First-principles data

DFT-LDA predicts that Sr-Sn co-doped wurtzite GaN with 4.17% Sr and 4.17% Sn on the cation sites (no applied stress, one SQS realization with cell contents Ga₄₄Sr₂Sn₂N₄₈) (remark: not checked against measurements) has an electromechanical coupling kt² of 2.0 %. DFT (PBEsol) predicts that w-GaN:Gd with Gd at 8.33% of cation sites ((0001) film, biaxial strain ε = -1%, one quasi-random cation arrangement in a Ga₄₄Gd₄N₄₈ cell) (remark: not checked against measurements) has an electromechanical coupling kt² of 2.0 %. DFT (PBEsol) predicts that wurtzite Zn₀.₆₇Mg₀.₃₃O:Hf with 4.17% cation-site substitution and 4.17% of cation sites vacant for charge compensation (no applied stress, one SQS realization with cell contents Zn₂₈Mg₁₆Hf₂O₄₈) (remark: not checked against measurements) has an electromechanical coupling kt² of 16.7 %. DFT (PBEsol) predicts that w-ZnO:Mg with Mg at 50% of cation sites ((0001) film, biaxial strain ε = -3%, one quasi-random cation arrangement in a Zn₂₄Mg₂₄O₄₈ cell) (remark: not checked against measurements) has an electromechanical coupling kt² of 6.1 %. r2SCAN+rVV10 gives wurtzite AlN with Sc on 8.33% of the cation sites ((0001) film at -2% biaxial strain, one quasi-random Al44Sc4N48 cell) (remark: this method missed its lab check) an electromechanical coupling kt² of 5.0 %. HSE06 hybrid DFT predicts that Zn-doped wurtzite Al₀.₆₇Sc₀.₃₃N with 6.25% cation substitution and compensating N vacancies on 2.08% of N sites (no applied stress, one SQS realization with cell contents Al₂₉Sc₁₆Zn₃N₄₇) (remark: the same calculation in r2SCAN+rVV10 missed its lab check) has an electromechanical coupling kt² of 21.9 %. r2SCAN meta-GGA gives wurtzite ZnO:Ti with 2.08% cation-site substitution and 2.08% of cation sites vacant for charge compensation (no applied stress, one SQS realization with cell contents Zn₄₆TiO₄₈) (remark: not checked against measurements) an electromechanical coupling kt² of 7.7 %. DFT (PBEsol) predicts that wurtzite AlN with Ca on 8.33% of the cation sites and Ti on 8.33% of the cation sites (stress-free, one quasi-random Al40Ca4Ti4N48 cell) (remark: the same calculation in r2SCAN+rVV10 missed its lab check) has an electromechanical coupling kt² of 9.8 %. HSE06 hybrid DFT gives Li-Ga co-doped wurtzite ZnO with 8.33% Li and 8.33% Ga on the cation sites (no applied stress, one SQS realization with cell contents Zn₄₀Li₄Ga₄O₄₈) (remark: not checked against measurements) an electromechanical coupling kt² of 7.0 %. DFT (PBEsol) predicts that Mg-Ti co-doped wurtzite AlN with 16.7% Mg and 16.7% Ti on the cation sites ((0001) film, biaxial strain ε = +2%, one quasi-random cation arrangement in an Al₃₂Mg₈Ti₈N₄₈ cell) (remark: the same calculation in r2SCAN+rVV10 missed its lab check) has an electromechanical coupling kt² of 27.1 %. HSE06 hybrid DFT predicts that Ca-Hf co-doped wurtzite Al₀.₇₅Sc₀.₂₅N with 2.08% Ca and 2.08% Hf on the cation sites (no applied stress, one SQS realization with cell contents Al₃₄Sc₁₂HfCaN₄₈) (remark: the same calculation in r2SCAN+rVV10 missed its lab check) has an electromechanical coupling kt² of 16.3 %. DFT-LDA gives B-Y co-doped wurtzite AlN with 8.33% B and 8.33% Y on the cation sites (no applied stress, one SQS realization with cell contents Al₄₀B₄Y₄N₄₈) (remark: the same calculation in r2SCAN+rVV10 missed its lab check) an electromechanical coupling kt² of 9.2 %.